Q: What does rev-vdW-DF2 give for the reaction Ni(iPr-amd)2* → Ni(iPr-amd)* + iPr-amd* on Ni/Si-terminated NiSi(111) precovered with 0.6 iPr-amd per nm² (1.54 nm² cell, iPr-amd: N,N'-diisopropylacetamidinate) (remark: the surface itself rearranges; the layer rearranges into a higher form than its reference, and a lower one may exist; DFT didn't follow the whole path)?
A: The Ni-N distance in the transition state (breaking bond) is 2.07 Å, the magnitude of the transition state's imaginary frequency (rigid slab) is 70 cm-1, the net Bader charge on the adsorbate in the transition state is -1.33 e and the zero-point correction to the forward barrier is -0.01 eV.

Q: What does rev-vdW-DF2 give for the fragmentation of surface-bound Ni(CH3N(CH3)CH2CHN(CH3)CH3) into adsorbed atomic nickel and adsorbed CH3N(CH3)CH2CHN(CH3)CH3 on the aluminum-terminated NiAl(100) facet?
A: The Ni-N distance in the transition state (breaking bond) is 2.09 Å, the magnitude of the transition state's imaginary frequency (rigid slab) is 28 cm-1, the net Bader charge on the adsorbate in the transition state is -1.64 e and the zero-point correction to the forward barrier is -0.03 eV.